DFT results

r²SCAN gives the (100) surface of Al2SiZr (space group I4/mmm) (3.8 Å film) a surface energy of 1.77 J/m2.